First-principles data

bixbyite lanthana, Pdᵢ / HSE06 (remark: a lower state may be missing; less sure for a partly filled d or f shell; r2SCAN misplaces the host's 4f levels; the host's gap may be too narrow; this method missed its lab check) / (4+/2+) transition level above the valence band: 0.99 eV / (4+/2+) transition level below the conduction band: 3.95 eV
α-aluminum oxide, Cr_Al, charge +2, spin 1/2, about C1 symmetry, nucleus: O with 1 Cr at 1.68 Å and 3 Al at 1.99 to 2.23 Å, 1.68 Å from the atom with the most spin / HSE06 / ¹⁷O principal hyperfine coupling constant (smallest in magnitude): -2.66 MHz / ¹⁷O principal hyperfine coupling constant (middle by magnitude): 7.09 MHz / ¹⁷O HFC principal value A_ii (greatest in magnitude): 26.5 MHz / core spin-polarisation contribution to A_iso(¹⁷O): -17.0 MHz
a shorted capacitor of wurtzite Al0.86B0.14N (0001) between Cu(111) electrodes, 8 cation planes thick, ordered alloy with zigzag chains of the rarer cation, fcc Cu strained to fit the film, abrupt single-domain model / r²SCAN+rVV10 (remark: not checked against measurements; the electrode is strained by up to 6.1%) / out-of-plane polarization at the film center normalized to the bulk value: 99 %
a-InGaZnO (In:Ga:Zn = 1:2:1), O atom (bonded to 1 In and 2 Ga; 2.74 Å from the defect) at an O vacancy (charge 0; the missing O was bonded to 2 In, 1 Ga and 1 Zn; nearest metals Zn at 1.7 Å, In at 2.1 Å, In at 2.1 Å, Ga at 2.5 Å and In at 3.3 Å) / HSE06 on r²SCAN geometries (remark: such values missed their lab check; a learned potential made the glass) / ¹⁷O quadrupole coupling constant (C_Q): 6.05 MHz
decomposition HCOOH* → HCO* + OH* at 1.3 (Cp) nm⁻² precoverage on Rh(111), in-plane cell area 1.57 nm² / optB88-vdW//rev-vdW-DF2 (remark: the same calculation in rev-vdW-DF2 missed its lab check on clean surfaces' barriers; any barrier to entering the layer is left out) / transition-state energy referenced to the vapor-phase reactant: -0.47 eV
clean Mo(110) surface, band of the in-plane vibration of H bonded to three Mo (mixed with the up-and-down vibration of H bonded to three Mo; 2 modes per cell) at the reacting site after the step OMe* → H2C=O* + H* (earlier: OMe is adsorbed alone), in-plane cell area of 1.1 nm² / rev-vdW-DF2 (remark: not checked against measurements; the product may have lower forms) / IR intensity per cell with the field normal to the surface: 0.5 km/mol
Ni(CH2CHCH2) adsorbed on Ni-terminated δ-Ni2Si(100) (axes b < a < c) precovered with 8.6 SiCl per nm², 1.05 nm² cell / optB88-vdW//rev-vdW-DF2 (remark: the same calculation in rev-vdW-DF2 missed its lab check on clean surfaces; the layer rearranges into a lower form than its reference) / formation energy, ΔE_form, using solid Ni, CH₄ gas and H₂ gas as references: 3.75 eV
Ga-site vacancy close to the Al₂O₃/In₀.₅Ga₀.₅As(001) interface (As-terminated substrate), 8.4 Å into the In0.5Ga0.5As from interface 2, the lower As-terminated (001) face of In0.5Ga0.5As against Al2O3, at a site bonded to 4 As, Fermi level at the VBM of In0.5Ga0.5As, against α-Ga / HISS (remark: one site in one model; a hybrid's energy for a metal is a doubtful reference; not checked against measurements) / formation energy of the defect with charge q = -1: 4.70 eV / formation energy of the defect with charge q = -2: 5.10 eV / formation energy of the defect with charge q = -3: 5.82 eV
one Br atom on free-standing pristine graphene, where it lands / RPBE-D3(0) on r²SCAN+rVV10 geometries (remark: the spin state depends on the k-mesh) / total m_spin: 0.75 μ_B
HZO (No. 7), Y_Hf–F_O center, polar o-phase, (001) planes stacked Hf/Zr/Hf/Zr, q = 0, O site with 2 × d(Hf–O) of 2.04–2.13 Å and 1 × d(Zr–O) of 2.17 Å / r2SCAN (remark: such values missed their lab check, which had only other elements) / initial-state Zr 3d core-level binding energy shift relative to the pristine crystal for an atom 3.0 Å from the defect center: 0.12 eV
amorphous In-Ga oxide (In:Ga = 1:5), O atom (bonded to 1 In and 2 Ga; 1.59 Å from the defect) at an O vacancy (charge +2; the missing O was bonded to 3 Ga; nearest metals Ga at 1.8 Å, Ga at 2.3 Å, Ga at 2.4 Å, Ga at 2.5 Å and In at 3.5 Å) / r2SCAN (remark: not checked against measurements; a learned potential made the glass; without the cell's charged background, about 0.2 eV higher per unit of positive charge; with the core hole its sign may differ) / initial-state O 1s core-level shift (CLS) from the mean O binding energy in the defect-free film: 0.81 eV / initial-state ΔBE(O 1s) vs. the same atom without the defect: 0.90 eV
a-InGaZnO (In:Ga:Zn = 1:1:4), Ga atom (bonded to 4 O; 3.76 Å from the defect) at an O vacancy (charge +2; the missing O was bonded to 4 Zn; nearest metals Zn at 1.9 Å, Zn at 2.0 Å, Zn at 2.2 Å, Zn at 2.5 Å and Zn at 3.4 Å) / LAK on r²SCAN geometries (remark: such values missed their lab check; a learned potential made the glass; includes a lasting rearrangement of the glass) / ⁷¹Ga quadrupolar coupling constant C_Q: -10.6 MHz
Ru(Me-amd)(CO)2 adsorbed on Ru(10-15) precovered with 17.7 Si per nm², 1.69 nm² cell, Me-amd: N,N'-dimethylacetamidinate / rev-vdW-DF2 (remark: the surface itself rearranges; the layer rearranges into a lower form than its reference; the layer is metastable) / sum of net atomic Bader charges over the adsorbate: -0.81 e / adsorption-induced work function change: -0.68 eV / highest harmonic wavenumber of the adsorbate: 3065 cm-1
decomposition of adsorbed Al(CH₃)₂Cl to adsorbed Al(CH₃)₂ and adsorbed Cl on aluminum-terminated θ-CuAl₂(001) with 6.8 preadsorbed iodine atoms per square nanometer, in-plane cell area 1.46 nm² / harmonic transition-state theory on rev-vdW-DF2 (remark: this method missed its lab check on clean surfaces' barriers; the saddle has no imaginary mode on a rigid slab; the surface itself rearranges; may be too fast, as any rise to the separated fragments isn't counted) / log₁₀ of the forward rate constant k_f (s⁻¹) at 200 °C: 3.7 / log₁₀ of the forward rate constant k_f (s⁻¹) at 300 °C: 5.1 / log₁₀ of the forward rate constant k_f (s⁻¹) at 400 °C: 6.0
Mo(N(CH3)2)4 adsorbed on Si-terminated tetragonal MoSi2(112) precovered with 19.4 Mo per nm², in-plane cell area 1.65 nm² / rev-vdW-DF2 / longest carbon-hydrogen bond length in the adsorbate: 1.16 Å
Zn/Ge co-substituted wurtzite GaN with cation-site fractions of 12.5% Zn and 12.5% Ge, zero stress, single Ga₃₆Zn₆Ge₆N₄₈ SQS, homogeneous polarization switching via the nonpolar h-BN-like phase / r2SCAN (remark: the same calculation in r2SCAN+rVV10 missed its lab check; real films switch at far lower fields) / homogeneous-switching coercive field from the path's steepest slope, forward: 38.5 MV/cm / E_c,int from the path's maximum slope, backward direction: 38.3 MV/cm
a-Al₃O₃N, reaction Al-N + H2 → Al-H + H-N of one molecule with one Al-N bond, at one 1.93 Å bond picked for a low product, with the attacked Al bonded to 2 O and 2 N, and the leaving N to 4 Al at angles of 100°, 107° and 107° to the bond, with the molecule beside it, before it reacts / r²SCAN+rVV10 (remark: a learned potential made the glass; other bonds change too) / Bader charge on the attacked Al atom: 2.44 e / Bader charge q(N) of the leaving atom: -2.36 e / Bader charge of the molecule's attacking hydrogen: 0.12 e / net atomic charge of the transferred H from Bader analysis: -0.20 e
indium gallium oxide (amorphous, 3 In per 1 Ga), Ga atom (bonded to 5 O; to 4 O without the defect; 3.78 Å from the defect) at an O vacancy holding one H (charge +1; as H on metal; the missing O was bonded to 3 In and 1 Ga; nearest metals In at 2.0 Å, In at 2.4 Å, Ga at 2.5 Å, In at 2.6 Å and In at 2.8 Å) / r2SCAN (remark: not checked against measurements; a learned potential made the glass; includes a lasting rearrangement of the glass; without the cell's charged background, about 0.2 eV higher per unit of positive charge; with the core hole its sign may differ) / initial-state Ga 1s core-level shift (CLS) from the mean Ga binding energy in the defect-free film: -0.29 eV / initial-state ΔBE(Ga 1s) vs. the same atom without the defect: 0.12 eV
hydroxylated α-cristobalite SiO₂(101) (single silanols, 4.9 OH/nm²), band of the O-H stretch of OH bonded to La and Si (one mode per cell) at the reacting site before the step La-O-H* + HfCl4 → La-O-HfCl3* + HCl (earlier: LaCp3 binds at O-H and loses Cp as CpH, then H2O replaces the grafted group's Cp with OH, releasing CpH (twice)), in-plane cell area of 1.6 nm² / rev-vdW-DF2 (remark: not checked against measurements; other bonds also changed, which the equation doesn't show) / IR intensity per cell with the field normal to the surface: 7.3 km/mol
aqueous cleavage of the Si-O bond of Si(OH)-O at a corner of the cube Si8O12, whose other corners bear H (a cluster model of SiO2) by HF2⁻, microsolvated by 3 extra waters, 1 mol/L etchant, associative route / LC-ωPBE-D3(BJ)/SMD//B3LYP-D4 (remark: this method missed its lab check; the change with temperature is unreliable) / common logarithm of the transition-state theory (TST) rate per bond per second in 1 molar etchant at 80 °C: 2.4
gallium zinc oxide (amorphous, 1 Ga per 2 Zn), Zn atom (bonded to 4 O; 3.64 Å from the defect) at an O vacancy (charge 0; the missing O was bonded to 1 Ga and 2 Zn; nearest metals Zn at 1.3 Å, Ga at 1.6 Å, Zn at 2.2 Å, Zn at 3.4 Å and Ga at 3.4 Å) / HSE06 on r²SCAN geometries (remark: such values missed their lab check; a learned potential made the glass; the sign means little, as η is near 1) / ⁶⁷Zn NMR quadrupolar coupling parameter C_Q: 18.2 MHz
a-InGaZnO (In:Ga:Zn = 1:4:1), Zn atom (neighbours O at 1.91, 2.18, 2.34 and 2.38 Å; H at 1.72 Å; nearest metal Ga at 2.97 Å; 1.72 Å from the defect) at an O vacancy holding one H (charge -1; as H on metal; the missing O was bonded to 1 In, 1 Ga and 1 Zn; nearest metals Zn at 2.2 Å, Ga at 2.2 Å, In at 2.5 Å, Ga at 2.8 Å and Zn at 3.1 Å) / LAK on r²SCAN geometries (remark: such values missed their lab check; a learned potential made the glass; it may ionize in a larger cell; metals trap two of the electrons, and in HSE06 such forms are almost never as stable as charge +1) / ⁶⁷Zn NMR quadrupolar coupling parameter C_Q: -36.2 MHz / η_Q: 0.85
initially bare amorphous InGaZnO₄ surface modified by 12.0 added HCl per nm², recoil ejection of Ga(OH2) from the surface, E_recoil = 20.41 eV applied to Ga(OH₂) as a whole along the outward surface normal, 4 Ga-O surface bonds, Ga 6.90 Å below the topmost atom, 1.16 nm² cell, 0 K, single trajectory, desorbing fragment = kicked atoms and any ligands dragged along, minus those lost / r²SCAN molecular dynamics (remark: may be off, as the trajectory didn't conserve energy well; a learned potential made the glass) / local magnetic moment of the ejected fragment (atomic spheres) at 8 fs: 0.00 μ_B / local magnetic moment of the ejected fragment (atomic spheres) at 16.69 fs: 0.00 μ_B / local magnetic moment of the ejected fragment (atomic spheres) at 25.59 fs: 0.00 μ_B / local magnetic moment of the ejected fragment (atomic spheres) at 36.77 fs: 0.00 μ_B / local magnetic moment of the ejected fragment (atomic spheres) at 50.63 fs: 0.12 μ_B / local magnetic moment of the ejected fragment (atomic spheres) at 63.56 fs: 0.00 μ_B
an O vacancy with added N near the interface of amorphous La2O3 on amorphous SiO2, 0.5 Å into the amorphous La2O3 from interface 1 / HSE06 (remark: one site in one model) / net spin moment, q = +1: 0.00 μ_B / N–O bond length, the shortest bond of the N atom, in charge state +1: 1.494 Å / partial charge of the nitrogen atom from intrinsic atomic orbitals, charge state +1: -0.66 e
F-43m InP containing 3.1×10²⁰ cm⁻³ of Hg_In defects (1.56% of In sites), periodic dopants (q = 0), undoped r2SCAN+rVV10 cell / r2SCAN (remark: not checked against measurements) / average linear lattice strain if the cell were allowed to relax: -0.014 % / dopant-induced linear strain normalized to dopant density: -0.45 Å3 / calculated strain-only band gap change ΔE_g on doping: 0.002 eV
Si(100)-(2×1), with one NH2 and one H on each dimer, and every NH2 on the same side of the row, band of the rock of CH3 bonded to Si (the 3rd highest in wavenumber of 3 such; one mode per cell) at the reacting site after the step N-H* + SiMe3(NMe2) → N-SiMe3* + HNMe2, 1.2 nm² cell / rev-vdW-DF2 (remark: the product may have lower forms) / harmonic frequency: 651 cm-1
a-InGaZnO (In:Ga:Zn = 3:1:1), nearest metal to an H on metal at interstitial H (charge -1) / HSE06 ΔSCF on r²SCAN geometries (remark: not checked against measurements; a learned potential made the glass; some sites include a lasting rearrangement of the glass; most sites probably have a lower form) / site-to-site variation (1σ) in the Zn 2p core-level shift across the 11 sites where the atom in question is Zn: 0.15 eV
a-InGaZnO (In:Ga:Zn = 2:3:1), O atom (of a hydroxyl; neighbours Ga at 1.89 Å (which has 5 O), In at 2.10 Å (6 O), Zn at 2.27 Å (5 O); H at 0.990 Å; 0.99 Å from the defect) at interstitial H (charge +1; as a hydroxyl; nearest metals Ga at 2.4 Å, Ga at 2.5 Å, Ga at 2.6 Å, In at 2.8 Å and Zn at 2.8 Å) / LAK ΔSCF on r²SCAN geometries (remark: a learned potential made the glass; without the cell's charged background, about 0.2 eV higher per unit of positive charge) / O 1s core-level binding energy shift relative to the O average in the defect-free film: 1.30 eV
inward diffusion of N at the Si-terminated MnP-type RhSi(011) surface, axes b < a < c, the most weakly bound atom of an adsorbed layer of 5.1 N atoms/nm² (4 per cell), with the others left on the surface, from its most stable site on the surface to that up to 2.15 Å deep / rev-vdW-DF2 + harmonic transition-state theory (remark: not checked against measurements; metastable, as a structure with another adatom moved lies lower; the saddle leads to a state with another adatom moved) / decimal logarithm of the rate constant k in reciprocal seconds at 200 °C: -4.3 / decimal logarithm of the rate constant k in reciprocal seconds at 300 °C: -1.3 / decimal logarithm of the rate constant k in reciprocal seconds at 400 °C: 0.8
titanium monosilicide (No. 62), vacancy-mediated migration of cadmium, on the Si site, paired with a V_Si, axes b < c < a / r2SCAN (remark: this method missed its lab check; an upper bound) / activation energy for diffusion with a frozen-in vacancy concentration: 3.04 eV
a-InGaZnO (In:Ga:Zn = 4:2:3), Zn atom (neighbours O at 1.89, 1.95, 2.03 and 2.06 Å; nearest metal Zn at 2.67 Å; 4.77 Å from the defect) at an O vacancy holding one H (charge 0; as H on metal; the missing O was bonded to 2 In and 1 Zn; nearest metals Zn at 1.8 Å, In at 1.8 Å, In at 3.3 Å, Ga at 3.5 Å and In at 3.5 Å) / HSE06 on r²SCAN geometries (remark: not checked against measurements; a learned potential made the glass; it may ionize in a larger cell; the isotropic part lacks core polarization; this form is never the stable one in HSE06) / contact hyperfine coupling to the Zn-67 nucleus: 1.0 MHz / principal value of A(⁶⁷Zn) with the smallest magnitude: 1.4 MHz / intermediate-magnitude principal value of the ⁶⁷Zn hyperfine tensor: -2.3 MHz / ⁶⁷Zn hyperfine principal value (largest in magnitude): 3.9 MHz
the second transition state in the aqueous cleavage of the Zr-O bond of Zr(OH)3-OZr(OH)3 (a cluster model of ZrO2) by H3PO4, no further explicit waters, etchant at 1 mol/L, a path on which the metal first binds the new group; at this point: H transfer / B3LYP-D4/C-PCM / zirconium–oxygen separation along the bond to the leaving group: 1.974 Å / imaginary frequency magnitude: 385 cm-1